Calculations on InCu2Sn in P-6m2 with DFT (PBEsol) yield a bulk modulus of 92 GPa.
With MACE-MPA-0 (machine-learned potential), we obtain for ordered GaP₀.₅As₀.₅ in R3̄m, no. 166 an elastic constant C44 of 51.85 GPa, a Poisson's ratio (Hill average) of 0.286, a longitudinal speed of sound in a polycrystal of 4.904 km/s, a transverse speed of sound in a polycrystal of 2.684 km/s and an elastic Debye temperature of 341.2 K.
Calculations on argutite (germanium oxide) (under biaxial strain of +1% in the (001) plane) with DFT (PBEsol) yield a transverse speed of sound in a polycrystal of 4.583 km/s and an elastic Debye temperature of 713.2 K. Measurements on unstrained GeO2 (rutile, P42/mnm) find a transverse speed of sound of 4.902 km/s (293 K, Hill average of single-crystal elastic constants, ultrasonic pulse). Measurements on unstrained GeO2 (tetragonal, P42/mnm) find a Debye temperature of 870 K.
Calculations on alpha-Ti in P63/mmc (+0.8% biaxial strain in the (0001) plane) with DFT (PBEsol) yield a lowest optical phonon at the zone centre (negative if imaginary) of 130.5 cm⁻¹.